Computed values

C (space group Fd-3m), O on C's site, net spin 1 μB at charge -1 and 0 μB at charge -2 by DD-r2SCAN (remark: such barriers missed their lab check, and real ones can be far lower) → classical barrier to electron trapping by the defect in charge state -1, from configuration-coordinate curves 0.00 eV, electron capture barrier from Marcus theory (initial charge state -1) 0.00 eV
zinc-blende gallium phosphide, H interstitial, net spin 0 μB at charge +1 and 1 μB at charge 0, in a metastable form at charge 0 by HSE06 hybrid DFT (remark: one charge is never the lowest (negative U); such barriers missed their lab check, and real ones can be far lower) → classical thermal barrier for hole capture from the 1D configuration-coordinate model, starting charge state 0 1.45 eV
zinc-blende gallium arsenide (space group F-43m, No. 216), substitutional Rh on the Ga site, net spin 0 μB at charge +2 and 1 μB at charge +1 by r2SCAN meta-GGA (remark: one charge would lose its carrier to a band; from an extrapolated curve; such barriers missed their lab check, and real ones can be far lower) → classical barrier to electron trapping by the defect in charge state +2, from configuration-coordinate curves 1.45 eV
alpha-quartz silica, substitutional Tc on the Si site, net spin 4 μB at charge -1 and 3 μB at charge -2 by HISS (remark: such barriers missed their lab check, and real ones can be far lower) → classical barrier to electron trapping by the defect in charge state -1, from configuration-coordinate curves 0.00 eV, electron capture barrier from Marcus theory (initial charge state -1) 0.00 eV
wurtzite GaN (space group P63mc), As on N's site next to B on Ga's site, net spin 1 μB at charge +1 and 0 μB at charge 0 by r2SCAN meta-GGA (remark: such barriers missed their lab check, and real ones can be far lower) → classical barrier to electron trapping by the defect in charge state +1, from configuration-coordinate curves 0.86 eV
diamond cubic silicon, Au-B pair (Au<sub>Si</sub>–B<sub>Si</sub>), net spin 2 μB at charge 0 and 3 μB at charge -1 by HSE06 hybrid DFT (remark: the spin is unsure; the pair isn't bound at some charges; such barriers missed their lab check, and real ones can be far lower) → classical barrier to electron trapping by the defect in charge state 0, from configuration-coordinate curves 0.61 eV, electron capture barrier from Marcus theory (initial charge state 0) 0.60 eV, Marcus barrier for hole capture in charge state -1 0.59 eV
m-hafnium oxide, In-Nb pair (In<sub>Hf</sub>–Nb<sub>Hf</sub>), net spin 1 μB at charge -1 and 2 μB at charge -2, in a metastable form at charge -1 by HISS (remark: the pair isn't bound at some charges; such barriers missed their lab check, and real ones can be far lower) → classical barrier to electron trapping by the defect in charge state -1, from configuration-coordinate curves 0.02 eV, electron capture barrier from Marcus theory (initial charge state -1) 0.02 eV
tetragonal germanium dioxide, substitutional Cd on the Ge site, net spin 2 μB at charge 0 and 1 μB at charge -1 by HISS (remark: such barriers missed their lab check, and real ones can be far lower) → classical thermal barrier for hole capture from the 1D configuration-coordinate model, starting charge state -1 0.04 eV, Marcus barrier for hole capture in charge state -1 0.03 eV